Computed values

According to r2SCAN+rVV10, NbZn in P21/m, monoclinic (remark: doubtful) has an avg. Fermi velocity v_F of 3.265 10⁵ m/s.
According to rSCAN, W2RuCu in Cmmm, orthorhombic (keeping the W2RuPt lattice) (remark: doubtful) has an avg. Fermi velocity v_F of 4.628 10⁵ m/s.